## GaYP2 (#156)
DFT (LDA) results
calculated smallest direct gap: 1.155 eV

## PbBi2TiO6 (#146), biaxially strained by +2% in the (0001) plane
DFT (LDA) results
calculated smallest direct gap: 2.290 eV